At the PBEsol level, the Ru monomer at an A step (square microfacet) on Pd(111) (remark: the adatom is metastable, as it's lower once it enters or rearranges the surface) shows a distance to the nearest Pd atom (at the step's foot) of 2.49 Å, a Bader charge (at the step's foot) of 0.35 e and a magnitude of its Hirshfeld spin moment (at the step's foot) of 2.28 μB.